| Crystal | Case | Method | Remark | Net spin on the atom (in its Voronoi cell) [electrons] |
|---|---|---|---|---|
| c-Si | complex formed by Se at a substitutional site and Se at a substitutional site, charge +1, spin 1/2, about D3d symmetry, nucleus: Si with 4 Si at 2.35 to 2.36 Å, 5.86 Å from the atom with the most spin, mean of 12 alike | PBEsol on HSE06 geometries | probably depends on the cell's size; sensitive to the k-mesh | 0.006 |